DFT results

## stibnite Sb2S3 (Pnma), interstitial W
DD-RSH-CAM results
remark: this charge state isn't settled
shortest W–S separation, defect charge +6: 2.16 Å
shortest W–S separation, defect charge +5: 2.17 Å
shortest W–S separation, defect charge +3: 2.43 Å
shortest W–S separation, defect charge 0: 2.13 Å
shortest W–S separation, defect charge -1: 2.21 Å
shortest W–S separation, defect charge -2: 2.30 Å